DFT results

| compound | space group | case | theory | remark | result |
|---|---|---|---|---|---|
| (100)-oriented tetragonal Sc3CuO surface | P4/mbm | outermost layer Sc, subsurface ScCuO | DFT (r2SCAN) | - | direction-averaged surface stress (tensile positive) 1.2 N/m |
| (100)-oriented monoclinic K3CeP2S8 surface | P2_1/c | outermost layer P, subsurface 2 S, from the bulk band edges | hybrid DFT (HSE06) | - | EA 2.41 eV |
| kyanite-type Al2GeO5 | P-1 | O vacancy, site 2i at 0.25 0.51 0.73 | r2SCAN with HSE06 band edges | further charges may be stable | (0/2+) charge transition level above the VBM 2.60 eV; (0/2+) charge transition level below the CBM 3.44 eV |
| (010)-oriented monoclinic Ca3SiN3F surface | C2/c | outermost layer 2 Ca, subsurface 2 N | DFT (r2SCAN) | - | E_CBM − E_SS (lowest unoccupied surface state) 1.37 eV; direction-averaged surface stress (tensile positive) 1.3 N/m |
| (210)-oriented orthorhombic VIrSi surface | Pnma | outermost layer Si, subsurface V | DFT (r2SCAN) | - | vertical relaxation of surface silicon (negative towards the centre of the slab) -0.05 angstrom |
| Cu2HgGeTeS3 | Cm | (110) surface, ending in half a plane of Hg over S, from the bulk band edges | hybrid DFT (HSE06) | - | ionization potential 5.61 eV |
| hexagonal molybdenum dinitride | P6_3/mmc | - | DFT (r2SCAN) | - | minimum N–N interatomic distance 1.38 angstrom; first-neighbor distance r(Mo–N) 2.09 angstrom |
| Al2Sn(BO3)2F2 | I41/amd | interstitial H | hybrid DFT (HSE06) | - | (1-/1+) charge transition level above the VBM 3.06 eV; (1-/1+) charge transition level below the CBM 2.27 eV |
| (101)-oriented orthorhombic BaP4Te2 surface | Pnma | outermost layer a half layer of Te, subsurface Ba | r2SCAN+rVV10 | - | E_CBM − E_SS (lowest unoccupied surface state) 0.16 eV; direction-averaged surface stress (tensile positive) 0.5 N/m |
| Mg2TeSe | I-42d | (110) surface, ending in Mg over TeSe, from the bulk band edges | r2SCAN+rVV10 | - | EA 3.22 eV |
| hexagonal boron nitride | P6_3/mmc | diffusion of interstitial fluorine, q = -1 | hybrid DFT (HSE06) | - | 2D migration barrier in the (0 0 1) plane 0.50 eV |
| 4H-SiC | P63mc | B on Si's site next to interstitial O | hybrid DFT (HSE06) | B_Si–O_i(+1) can rearrange into a lower defect; B_Si–O_i can rearrange into a lower defect; shallow levels aren't counted | highest thermodynamically stable charge state 1 e |
| Hg0.733V0.267Se | F-43m | random alloy | r2SCAN+rVV10 | - | average magnitude of the local V spin moment (atomic spheres) 2.26 μB |
| Ba5Sb4 | Cmce | Ge on Sb's site, site 8f at 0 0.11 0.61, in the growth that favours it most | r2SCAN+rVV10 with HSE06 band edges | further charges may be stable | defect formation energy with E_F halfway between the VBM and CBM 0.31 eV |
| BaNiF6 | R-3m | (10-10) surface, ending in F (out of 3 F) over 2 F (out of 3 F) and BaNi | r2SCAN+U | - | surface energy σ 0.34 J/m^2 |
| orthorhombic tin tungstate | Pnna | neutral oxygen monovacancy, site 8e at 0.1 0.1 0.9, O-rich | DFT (r2SCAN) | - | formation enthalpy 4.39 eV |